Simulation summary

We ran BLYP+U on CaZnSiTe4 [I-4] (remark: doubtful: it includes the strain energy of another functional's geometry) and found that its mixing enthalpy with respect to I4̄2m Ca₂SiTe₄ and I4̄2m Zn₂SiTe₄ is 10.51 meV per atom.